First-principles data

[DFT-PBEsol] single P atom adsorbed on Zr(0001): d_min(adatom–Zr) at the lowest-energy adsorption site = 2.51 angstrom, adatom height at the lowest-energy site, relative to the outermost atom of the clean surface = 1.49 angstrom, absolute Hirshfeld spin moment of the adatom at its most stable site = 0.00 Bohr magnetons